Calculated properties

rev-vdW-DF2 run on Ni5GeS2 in I4/mmm finished: formation energy = -0.41 eV atom⁻¹
LDA run on KYNb2O6 in I-42m (remark: doubtful: it includes the strain energy of another functional's geometry) finished: formation energy = -2.97 eV atom⁻¹
mBEEF run on Mo3Si5C8 in P3m1 finished: formation energy = 0.15 eV atom⁻¹
PBEsol run on Ba2CdSb2 in Cmc2_1 finished: formation energy = -0.88 eV atom⁻¹
vdW-DF2 run on SnTe2 in P21/c (remark: doubtful: it includes the strain energy of another functional's geometry) finished: formation energy = -0.01 eV atom⁻¹
OFR2 run on Pb2Cd2HgSe5 in Cm (remark: doubtful: it includes the strain energy of another functional's geometry) finished: formation energy = -0.44 eV atom⁻¹
PBEsol run on PdFe15 in Pm-3m finished: formation energy = 0.04 eV atom⁻¹
rev-vdW-DF2 run on Ca3Ag2Sn2As4 in P-3m1 finished: formation energy = -0.63 eV atom⁻¹
r2SCAN+SOC run on Sc3Au2Al4 in C2/m finished: formation energy = -0.72 eV atom⁻¹
r2SCAN run on GaB5N3Sb3 in Cm finished: formation energy = -0.03 eV atom⁻¹
r2SCAN run on BaGa2Se2Te2 in Cccm finished: formation energy = -1.10 eV atom⁻¹
LDA run on La4TiAsTe2 in P2/m (remark: doubtful: it includes the strain energy of another functional's geometry) finished: formation energy = -0.85 eV atom⁻¹
PET-MAD-S 1.6 (machine-learned potential) run on vacancy-ordered double perovskite Cs2SnCl6 in Fm-3m finished: formation energy = -1.81 eV atom⁻¹
PBEsol run on MgHg2S2Se in I4mm finished: formation energy = -0.48 eV atom⁻¹
SevenNet-0 (machine-learned potential) run on Y4SiPTeSe in Imma, C2/m ordering, 50% unlike pairs finished: formation energy = -1.46 eV atom⁻¹
PBEsol run on Ru2Ge in P-62m finished: formation energy = 0.04 eV atom⁻¹